We ran optB88-vdW//rev-vdW-DF2 on SiH₃CH₃* → SiH₂CH₃* + H* on Si-terminated PtSi(011) (b < a < c) with 6.3 Cl nm⁻² preadsorbed (periodic surface cell of 1.58 square nanometres) (remark: not checked against measurements; the surface itself rearranges) and found that its reaction energy E_rxn, non-interacting separate adsorbates is 0.05 eV. When Co(CO)₄ on the Si-terminated (111) surface of CoSi₂ precovered with 5.4 I/nm² (periodic surface cell of 1.12 square nanometres) is calculated with rev-vdW-DF2, the longest C-O bond length in the adsorbate is 1.28 Å. We ran DD-r2SCAN on a substitutional Al impurity at the Sn site complexed with a substitutional Ta impurity at the Sn site in rutile SnO₂ (lowest formation energy configuration for each q) (remark: the supercell may bias an open shell's anisotropy; not checked against measurements) and found that its minimum eigenvalue of the elastic dipole tensor P(q = +1), electron chemical potential at the VBM (positive for a defect that expands the host) is -17.4 eV, its P_2 (principal elastic dipole components ordered P_1 ≤ P_2 ≤ P_3, positive = expansive), q = +1, E_F = E_VBM is -16.7 eV and its largest principal value of the elastic dipole tensor in charge state +1 with the Fermi level at the VBM (positive for lattice expansion) is -3.4 eV. We ran r2SCAN+rVV10 on the reaction NH2* + H* → NH* + H2(g) (elimination from an adsorbed fragment; the group's H leaves with the other site's H, and its N atom bonds to that site) at two bonded surface atoms (In-NH2 and N-H) on otherwise bare InN(101̄0) (1.61 nm² simulation cell) (remark: not checked against measurements; a higher saddle may lie on the way; the surface rearranged as it relaxed) and found that its E_act is 4.03 eV and its reverse activation energy from an intermediate is 1.05 eV. We ran LC-ωPBE-D3(BJ)/SMD//B3LYP-D4 on H₃O⁺-assisted hydrolysis of Ge(OH)₃–OGe(OH)₃ (a cluster mimicking GeO₂) at the Ge–O bond in water (explicit solvation by 6 further H2O, 1 mol dm⁻³ etchant, by an associative mechanism) (remark: this method missed its lab check; the change with temperature is unreliable; probably too high, as the hydronium must stay beside the bond) and found that its per-bond log10 TST rate (rate in s⁻¹) for 1 M etchant at T = 80 °C is 3.6 and its per-bond log10 TST rate (rate in s⁻¹) for 1 M etchant at T = 160 °C is 3.0. We ran transition-state theory on RPBE//r2SCAN+rVV10 on the ligand transfer F* + GaCl3 → Cl* + GaFCl2, which hands Cl to a top Hf atom (originally bonded to 5 F and 1 O) on amorphous HfO2 with 6.7 F per nm² (1.19 nm² cell) (remark: r2SCAN+rVV10 missed its lab check on barriers; a higher saddle may lie on the way; a lower path may exist; one patch of a glass that a learned potential made; the barrier may be largely the molecule's release from another site; the products lie above the transition state; the surface is metastable, as it has a lower form) and found that its log10 of the rate per vacant site in s⁻¹ for barrier crossing from the gas phase, 1 Torr and 250 °C is -6.4, its log10 of the rate per vacant site in s⁻¹ for barrier crossing from the gas phase, 1 Torr and 350 °C is -5.4, its base-10 logarithm of the forward rate constant in s⁻¹ at 150 °C, with the adsorbed state as the initial state is 2.4, its base-10 logarithm of the forward rate constant in s⁻¹ at 250 °C, with the adsorbed state as the initial state is 4.2 and its base-10 logarithm of the forward rate constant in s⁻¹ at 350 °C, with the adsorbed state as the initial state is 5.5. When an O atom (bonded to 3 In and 1 Zn at 1.91 to 2.33 Å) in amorphous In-Zn mixed oxide with a molar In-to-Zn ratio of 2:1 (defect-free, melt-quenched sample 6) is calculated with r2SCAN with semicore states (remark: such values missed their lab check; a learned potential made the glass), the ¹⁷O QCC (C_Q) is 2.89 MHz. We ran optB88-vdW//rev-vdW-DF2 on the AlH(CH₃)₂ adsorbate on a NiAl(110) slab with Al/Ni termination and 2.4 preadsorbed C5H5 per nm² (periodic surface cell of 1.64 square nanometres) (remark: the same calculation in rev-vdW-DF2 missed its lab check on clean surfaces; the layer rearranges into a higher form than its reference, and a lower one may exist; the search may have missed a lower arrangement of the layer) and found that its adsorbate binding energy (negative = attractive) is -1.74 eV.